| Formula | System | Theory | Remark | Result |
|---|---|---|---|---|
| MeOH adsorbed on α-cristobalite SiO2(101) with 2.4 OSiMe3 and 2.4 OH per nm² | coverage 0.61 per nm², intact | r²SCAN+rVV10 | one of several forms of this termination | net atoms-in-molecules (Bader) charge on the adsorbate 0.02 e; shift in the local vacuum level above the surface upon adsorption -0.05 eV |
| CNH2 adsorbed on W(110) | - | rev-vdW-DF2 | - | net QTAIM charge on the adsorbate -0.87 e; adsorbate-induced work function change, one adsorbate per 1.14 nm² -0.57 eV; harmonic ν_max of the adsorbate 3419 cm-1 |
| SiCl4 on GaN(0001) where each top Ga atom carries either NH2 (three in four) or NH3 (one in four) | associative (non-dissociative) adsorption at 0.95 nm⁻² | r²SCAN+rVV10 | the slab has an unscreened polarization field; at best metastable, as a reacted form is lower in r2SCAN+rVV10 | net atoms-in-molecules (Bader) charge on the adsorbate 0.00 e; shift in the local vacuum level above the surface upon adsorption -0.07 eV |
| SiCl2F adsorbed on Si-terminated t-WSi2(112) | - | rev-vdW-DF2 | some starts fell apart, so it may be short-lived | net QTAIM charge on the adsorbate -0.30 e; adsorbate-induced work function change, one adsorbate per 1.24 nm² 0.43 eV; harmonic ν_max of the adsorbate 849 cm-1 |
| HexSH adsorbed on Si(100)-(2×1), with one H on each dimer atom | coverage 0.85 per nm², intact | r²SCAN+rVV10 | - | net atoms-in-molecules (Bader) charge on the adsorbate -0.01 e; shift in the local vacuum level above the surface upon adsorption -0.43 eV |
| SiCl4 on the bare In0.5Ga0.5As(110) surface | associative (non-dissociative) adsorption at 0.69 nm⁻² | r²SCAN+rVV10 | the alloy is an ordered stand-in; at best metastable, as a reacted form is lower in r2SCAN+rVV10 | net atoms-in-molecules (Bader) charge on the adsorbate -0.02 e; shift in the local vacuum level above the surface upon adsorption -0.30 eV |
| CHCC adsorbed on Al/Sc-terminated Al3Sc(111) | - | rev-vdW-DF2 | - | net QTAIM charge on the adsorbate -2.32 e; adsorbate-induced work function change, one adsorbate per 1.16 nm² -0.01 eV; harmonic ν_max of the adsorbate 3052 cm-1 |
| GaEt3 adsorbed on β-Si3N4(0001) with 6.0 NH2 and 6.0 NH per nm² | coverage 0.67 per nm², intact | r²SCAN+rVV10 | - | net atoms-in-molecules (Bader) charge on the adsorbate -0.12 e; shift in the local vacuum level above the surface upon adsorption 0.88 eV |
| BuPO3H2 adsorbed on hydroxylated monoclinic ZrO2(-111), with 4.5 bridging OH per nm² | associative (non-dissociative) adsorption at 0.75 nm⁻² | r²SCAN+rVV10 | at best metastable, as a reacted form is lower in r2SCAN+rVV10 | net atoms-in-molecules (Bader) charge on the adsorbate -0.05 e; shift in the local vacuum level above the surface upon adsorption -0.17 eV |
| AlCl3 on an otherwise clean Co(0001) surface | associative (non-dissociative) adsorption at 1.19 nm⁻² | r²SCAN+rVV10 | at best metastable, as a reacted form is lower in r2SCAN+rVV10 | net atoms-in-molecules (Bader) charge on the adsorbate 0.02 e; Φ(with adsorbate) − Φ(without adsorbate) 0.17 eV; absolute value of the Hirshfeld magnetic moment on the adsorbate 0.11 Bohr magnetons |
| cyclic CH2CH2CHCHCH2CHCHCH adsorbed on the Cu(111) surface | - | rev-vdW-DF2 | - | net QTAIM charge on the adsorbate -0.21 e; adsorbate-induced work function change, one adsorbate per 0.9 nm² -0.84 eV; harmonic ν_max of the adsorbate 3048 cm-1 |
| benzotriazole adsorbed on bare RuO2(110) | coverage 0.85 per nm², intact | r²SCAN+rVV10 | the slab's magnetism is unchecked; the slab's magnetism is probably much exaggerated; at best metastable, as a reacted form is lower in r2SCAN+rVV10 | net atoms-in-molecules (Bader) charge on the adsorbate 0.11 e; Φ(with adsorbate) − Φ(without adsorbate) -1.52 eV; absolute value of the Hirshfeld magnetic moment on the adsorbate 0.04 Bohr magnetons |
| PH3 adsorbed on fluorinated wurtzite ZnO(10-10), with 11.9 F per nm² | coverage 0.75 per nm², intact | r²SCAN+rVV10 | the surface is metastable, as it has a lower form; a bond of the surface opens | net atoms-in-molecules (Bader) charge on the adsorbate 0.27 e; shift in the local vacuum level above the surface upon adsorption -1.36 eV |
| Mo(C6H6)2 adsorbed on Ru(0001), with a quarter layer of O in hcp hollows (2×2) | coverage 0.99 per nm², intact | r²SCAN+rVV10 | at best metastable, as a reacted form is lower in r2SCAN+rVV10 | net atoms-in-molecules (Bader) charge on the adsorbate 0.47 e; Φ(with adsorbate) − Φ(without adsorbate) -2.35 eV; absolute value of the Hirshfeld magnetic moment on the adsorbate 0.52 Bohr magnetons |
| Ta(CO)3 adsorbate on an ε-TaN(10-11) slab with N termination | - | rev-vdW-DF2 | - | net QTAIM charge on the adsorbate -1.22 e; adsorbate-induced work function change, one adsorbate per 1.12 nm² 0.52 eV; harmonic ν_max of the adsorbate 1972 cm-1 |
| Zr(NEtMe)4 adsorbed on bare α-Al2O3(0001) | associative (non-dissociative) adsorption at 0.73 nm⁻² | r²SCAN+rVV10 | - | net atoms-in-molecules (Bader) charge on the adsorbate -0.14 e; shift in the local vacuum level above the surface upon adsorption -0.73 eV |
| Mo(N(CH3)2)(NH3) adsorbed on Mo/N-terminated β-Mo2N(001) | - | rev-vdW-DF2 | - | net QTAIM charge on the adsorbate 0.05 e; adsorbate-induced work function change, one adsorbate per 1.08 nm² -1.16 eV; harmonic ν_max of the adsorbate 3419 cm-1 |
| AlMe3 adsorbed on fluorinated bixbyite In2O3(111), with 3.4 bridging F per nm² | associative (non-dissociative) adsorption at 0.56 nm⁻² | r²SCAN+rVV10 | at best metastable, as a reacted form is lower in r2SCAN+rVV10 | net atoms-in-molecules (Bader) charge on the adsorbate 0.26 e; shift in the local vacuum level above the surface upon adsorption -0.04 eV |
| SiH2(NHtBu)2 adsorbed on TiN(111), with a full layer of O in the places of the next N | associative (non-dissociative) adsorption at 0.68 nm⁻² | r²SCAN+rVV10 | an idealized termination; at best metastable, as a reacted form is lower in r2SCAN+rVV10; a bond of the surface opens | net atoms-in-molecules (Bader) charge on the adsorbate 0.21 e; Φ(with adsorbate) − Φ(without adsorbate) -1.80 eV |
| WCl5 on an isolated h-BN monolayer (no support) | associative (non-dissociative) adsorption at 0.74 nm⁻² | r²SCAN+rVV10 | - | net atoms-in-molecules (Bader) charge on the adsorbate -0.03 e; shift in the local vacuum level above the surface upon adsorption -0.38 eV; absolute value of the Hirshfeld magnetic moment on the adsorbate 0.99 Bohr magnetons |
| ZrCl4 on an unpassivated Si0.5Ge0.5(100) film surface, buckled dimers, primitive (2×2) reconstruction | associative (non-dissociative) adsorption at 0.82 nm⁻² | r²SCAN+rVV10 | one random arrangement of the alloy | net atoms-in-molecules (Bader) charge on the adsorbate -0.38 e; shift in the local vacuum level above the surface upon adsorption 0.35 eV |
| incoming H atom adsorbed on Mo(110) with 12.5 NH per nm² already on the surface | A = 1.12 nm² | rev-vdW-DF2 | - | net QTAIM charge on the adsorbate -0.42 e; change in surface work function after adsorption -0.02 eV; harmonic ν_max of the adsorbate 1242 cm-1 |
| CH3CHCH on the Si/Ti-terminated C54 TiSi2(131) surface (a < b < c setting) | - | rev-vdW-DF2 | - | net QTAIM charge on the adsorbate -1.21 e; adsorbate-induced work function change, one adsorbate per 1.11 nm² -0.34 eV; harmonic ν_max of the adsorbate 3043 cm-1 |
| tmm adsorbed on Al-terminated RuAl(100) | tmm: trimethylenemethane | rev-vdW-DF2 | - | net QTAIM charge on the adsorbate -1.56 e; adsorbate-induced work function change, one adsorbate per 1.07 nm² 0.23 eV; harmonic ν_max of the adsorbate 3063 cm-1 |